formula & symmetry & theory & remark & result \\
\hline
SrGe$_2$B$_2$O$_8$ & Pnma, No. 62 & r2SCAN & - & K/G 1.80; speed of sound (longitudinal) 6.33 km/s; transverse acoustic velocity 3.57 km/s; Debye velocity 3.97 km/s; Θ$_D$ 519 K; amorphous limit of the lattice thermal conductivity 1.4 W/m-K \\
Y3PtGa5 & P-62m & r2SCAN & metallic, and in good metals electrons carry most of the heat & K/G 1.45; speed of sound (longitudinal) 4.93 km/s; transverse acoustic velocity 2.96 km/s; Debye velocity 3.27 km/s; Θ$_D$ 361 K; amorphous limit of the lattice thermal conductivity 0.83 W/m-K \\
C15H10F3N5O2 & P-1 & r2SCAN with spin–orbit coupling & - & energy separation of the spin-split valence bands 0.00 meV; valence-band spin-splitting strength α$_v$ 0.00 eV Å; conduction-band spin splitting 0.00 meV; conduction-band spin-splitting coefficient α 0.00 eV Å \\
CaLa$_2$Rh$_4$Sn$_3$ & P$\bar{4}$m2, No. 115 & r2SCAN & - & Fermi-level density of states 0.66 per eV per atom \\
beta-magnesium molybdate & - & r2SCAN & - & shear modulus G 34.3 GPa; Young's modulus 91.6 GPa; Poisson's coefficient ν 0.34; calculated density 3.81 g/cm^3; hydrostatic bulk modulus 91.1 GPa; universal anisotropy index A^U 1.9 \\
La$_6$GeS$_5$ & C2/m, No. 12 & r2SCAN+rVV10 & - & elastic stiffness C44 66.6 GPa; elastic stiffness C55 66.3 GPa; elastic stiffness C66 46.7 GPa; elastic stiffness C15 -27.4 GPa; elastic stiffness C25 27.1 GPa; elastic stiffness C35 0.1 GPa \\
Sr$_4$NiRe$_2$O$_{12}$ & R$\bar{3}$m, No. 166 & HSE06 & - & computed energy gap 3.14 eV \\
Ba$_2$BiMgS$_5$ & Cmc2$_1$, No. 36 & r2SCAN+rVV10 & metallic, and in good metals electrons carry most of the heat & K/G 2.32; speed of sound (longitudinal) 3.88 km/s; transverse acoustic velocity 2.03 km/s; Debye velocity 2.27 km/s; Θ$_D$ 227 K; amorphous limit of the lattice thermal conductivity 0.50 W/m-K \\
Sr$_2$InSbS$_5$ & Cmc2$_1$, No. 36 & r2SCAN+rVV10 & - & computed smallest same-k valence-to-conduction gap with SOC 1.98 eV \\
C$_{15}$H$_{12}$BrNO$_2$S & P$\bar{1}$, No. 2 & r2SCAN+rVV10 & - & N 2p electron count per atom (filled states) 3.6; centroid of the occupied N 2p PDOS (E$_{VBM}$ = 0) -4.30 eV; S 3p electron count per atom (filled states) 3.8; centroid of the occupied S 3p PDOS (E$_{VBM}$ = 0) -3.73 eV; Br 4p electron count per atom (filled states) 5.0; centroid of the occupied Br 4p PDOS (E$_{VBM}$ = 0) -2.83 eV \\
Ta3AlB4 & Pmmm & r2SCAN & - & mean atoms-in-molecules (AIM) charge on Ta 1.03 e; mean atoms-in-molecules (AIM) charge on Al 1.22 e; mean atoms-in-molecules (AIM) charge on B -1.07 e \\
VP$_4$O$_{12}$ & C2/m, No. 12 & r2SCAN+U & - & electron effective mass along the c axis 16 m0 \\
Pb$_2$(CN$_2$)Cl$_2$ & C2/m, No. 12 & HSE06 & - & computed energy gap 3.24 eV \\
Co$_2$CuGe & I4/mmm, No. 139 & r2SCAN & - & Ge 4p electron count per atom (filled states) 3.3; mean energy of the filled germanium 4p states measured from the Fermi level -4.72 eV \\
PuSiPO & Pmc2$_1$, No. 26 & r2SCAN & - & absolute local spin moment on Pu including SOC 4.55 Bohr magnetons \\
Cu$_2$InO$_4$ & I4$_1$/a, No. 88 & HSE06 & - & largest unsigned sphere-projected magnetic moment among copper sites 0.69 Bohr magnetons \\
Mg5NiCu4 & P4/mmm & r2SCAN & - & electric field gradient (EFG) V$_{zz}$ at nickel nuclei -0.86 ×10²¹ V/m²; asymmetry parameter η of the Ni EFG tensor 0.00; modulus of the nickel nuclear quadrupole coupling e²Qq/h 3.35 MHz; highest nuclear quadrupole resonance frequency of nickel 1.68 MHz \\
barium monoferrite (BaFe$_2$S$_4$) & I4/m, No. 87 & r2SCAN & - & electric field gradient (EFG) V$_{zz}$ at sulfur nuclei -4.75 ×10²¹ V/m²; asymmetry parameter η of the S EFG tensor 0.14; modulus of the sulfur nuclear quadrupole coupling e²Qq/h 7.97 MHz; highest nuclear quadrupole resonance frequency of sulfur 4.00 MHz \\
Ta6WMo & I4/mmm & r2SCAN & - & E$_f$ -0.07 eV/atom \\
CaCoGe$_2$O$_6$ & C2/c, No. 15 & r2SCAN+U & - & average atomic basin volume of calcium from Bader analysis 11.7 Å³; average atomic basin volume of cobalt from Bader analysis 9.2 Å³; average atomic basin volume of germanium from Bader analysis 7.8 Å³; average atomic basin volume of oxygen from Bader analysis 13.9 Å³ \\
CaZn$_3$Al$_2$ & Cmcm, No. 63 & r2SCAN & - & unscreened free-electron (Drude) plasma energy 4.23 eV; lowest bare plasma energy over all polarisations 2.73 eV; position of the lowest plasmon resonance 12.49 eV; −ε′/ε″ (633 nm) 0.15; solar-weighted absorptance of an optically thick sample 33 %; visible transmittance T$_{vis}$ at a film thickness of 10 nm 10 % \\
Cr$_2$CoC & Pnma, No. 62 & r2SCAN & - & shear modulus G 119 GPa; Young's modulus 291 GPa; Poisson's coefficient ν 0.22; calculated density 7.26 g/cm^3; hydrostatic bulk modulus 174 GPa; universal anisotropy index A^U 0.39 \\
YMgPt2Ge2 & P-3m1 & r2SCAN & - & DOS at E$_F$ with SOC 0.39 per eV per atom \\
LaNi2BiAs & P4/nmm & r2SCAN & - & reflectivity for light of wavelength 450 nm 41 %; reflectivity for light of wavelength 550 nm 47 %; reflectivity for light of wavelength 633 nm 50 %; reflectivity for light of wavelength 650 nm 49 % \\